Simulation summary

rev-vdW-DF2 run on Rb2HgF4 in I4/mmm finished: cell volume per atom = 20.9 A^3/atom
HSE run on La2TeS2 in Pnma finished: calculated band gap E_g = 0.75 eV